Simulation summary

At the DFT (r2SCAN) level, tetragonal F6 Lu1 Na2 Rb1 (P4$_{2}$) shows a volume of 15 Å³/atom. According to r²SCAN+rVV10, averaged at 300 K, spinel CdIn$_{2}$Se$_{4}$ has a mean hole mass of 1.07 mₑ. According to at 0 K, r²SCAN, LiWO2(PO4) (P1) has a largest clamped Pockels coefficient r of 12.77 pm/V, a clamped n³r in the best direction of 96.9 pm/V and a largest clamped n³r over the permittivity along the field of 9.79 pm/V. At the DFT (r2SCAN) level, tetragonal Ba2 O1 Te1 (P4/nmm) shows an electronic permittivity of 4.84, a lowest optical vibration at Γ of 37 cm⁻¹, a highest vibration at Γ, with the longitudinal shift of 428 cm⁻¹ and a mean frequency of the polar vibrations of 85 cm⁻¹. At the DFT (r2SCAN) level, LaNiSb3 (I4mm) shows a highest vibration at Γ, without the longitudinal shift of 218 cm⁻¹ and a lowest optical vibration of -35 cm⁻¹. According to r²SCAN+rVV10, monoclinic Ir1 Pd2 Te4 (P2/m) has a width of the hyperbolic range of photon energy of 0.00 eV, a chroma C* of 3, a lightness L* of 77, a redness a* of 0.00, a yellowness b* of 3 and a least plasma energy over polarisations of 2.92 eV. According to hybrid DFT (HSE06), trigonal Ga1 Hf2 N5 Sr2 (P3m1) has a calculated least direct gap of 2.32 eV. At the DFT (LDA) level, Mo3NiB3 (Cmcm) shows a density of 9.05 g/cm³ and a states at Fermi level of 0.36 per eV per atom.